Calculated properties

We ran optPBE-vdW on TiFeNiSi2 [I-4m2, tetragonal] and found that its B0 is 168 GPa.
We ran PBE0 on ordered Cd0.5Zn0.5SiAs2 [I-4, tetragonal] and found that its B0 is 73 GPa.
Experiment gives TaV2 (Fd-3m) a bulk modulus of 194 GPa (C15, 298 K). When C15 TaV2 [Fd-3m, cubic] is calculated with DFT-r2SCAN, the B0 is 208 GPa.
When Al5N2As3 [R3m, rhombohedral] is calculated with SevenNet-0 (machine-learned potential), the B0 is 88 GPa.
When GaSi2Ge [R3m, rhombohedral] is calculated with PET-OMat-S (machine-learned potential), the B0 is 63 GPa.
When V3Te4 [P6_3/m, hexagonal] is calculated with PET-MAD-S 1.6 (machine-learned potential), the B0 is 51 GPa.
When Ba2YS3 [P-3m1, trigonal] is calculated with PET-OMat-S (machine-learned potential), the B0 is 53 GPa.
When Ti2Sn [P6_3/mmc, hexagonal] is calculated with PET-OMAD-S (machine-learned potential), the B0 is 114 GPa.